First-principles data

compound  space group  system  theory  remark  formation energy relative to that of interstitial O next to a vacancy of Al, vacancy on the 8d Al site [eV]
Al3Ni  #62  rearranged defect that replaces one Al with O  PBEsol  not checked against measurements  -0.58